Simulation summary

MnSb on amorphous Al2O3 by r²SCAN with HSE06 band edges (remark: a learned potential made the glass; doubtful) → E_F − E_v at the interface 3.558 eV
MoY electrode on a-SiO₂ by r²SCAN with HSE06 band edges (remark: a learned potential made the glass; doubtful) → E_F − E_v at the interface 6.06 eV
Sn₃Tc electrode on a-Al₂O₃ by r²SCAN with HSE06 band edges (remark: a learned potential made the glass; doubtful) → E_F − E_v at the interface 4.188 eV
crystalline NiW on amorphous HfSiO4 with 7 O/nm² between them by r²SCAN with HSE06 band edges (remark: a learned potential made the glass; doubtful) → E_F − E_v at the interface 3.478 eV
Re₃Rh electrode on a-ZrO₂ by r²SCAN with HSE06 band edges (remark: a learned potential made the glass; doubtful) → E_F − E_v at the interface 3.625 eV
IrO₂ (101) (P4₂/mnm)/PbS (110) (Fm3̄m) interface by r²SCAN+rVV10 with HSE06 band edges (remark: this method failed a lab check: a barrier's change between two metals on one substrate) → E_F − E_v at the interface 0.27 eV
a-Zn₀.₈Sr₀.₂O/GaN insulator-semiconductor interface by r²SCAN with hybrid band edges (remark: a learned potential made the glass) → ΔE_v (semiconductor relative to the insulator) 0.557 eV
a-Ta₀.₉Nb₀.₁O₂.₅/4H-SiC insulator-semiconductor interface by r²SCAN with hybrid band edges (remark: a learned potential made the glass) → ΔE_v (semiconductor relative to the insulator) 2.102 eV
Cd (101̄0)/PbI₂ monolayer by r²SCAN+rVV10 with HSE06 band edges (remark: this method failed a lab check: a barrier's change between two contacts, against spectra) → E_F − E_v at the interface 2.768 eV
Cd₃Nb electrode on a-Al₂O₃ by r²SCAN with HSE06 band edges (remark: a learned potential made the glass; doubtful) → E_F − E_v at the interface 4.467 eV
amorphous Al0.7Si0.3O1.2N0.3 on 4H-SiC by r²SCAN with hybrid band edges (remark: a learned potential made the glass) → ΔE_v (semiconductor relative to the insulator) 2.246 eV
crystalline Hf3TaC4 on amorphous Al2O3 by r²SCAN with HSE06 band edges (remark: a learned potential made the glass; doubtful) → E_F − E_v at the interface 4.178 eV
crystalline ScWN₂ electrode on a-ZrO₂, interfacial oxygen 7 nm⁻² by r²SCAN with HSE06 band edges (remark: a learned potential made the glass; doubtful) → E_F − E_v at the interface 3.221 eV
BeZr electrode on a-HfO₂ by r²SCAN with HSE06 band edges (remark: a learned potential made the glass; doubtful) → E_F − E_v at the interface 4.394 eV
a-HfO₂/4H-SiC insulator-semiconductor interface by r²SCAN with hybrid band edges (remark: a learned potential made the glass) → ΔE_v (semiconductor relative to the insulator) 2.044 eV [measured: the interface of SiC with HfO2 (amorphous): valence band offset = 1.74 eV (in size, film, approximate)]
a-Ti₀.₈Al₀.₂O₁.₃₈N₀.₃₅/GaN insulator-semiconductor interface by r²SCAN with hybrid band edges (remark: a learned potential made the glass) → ΔE_v (semiconductor relative to the insulator) 0.02 eV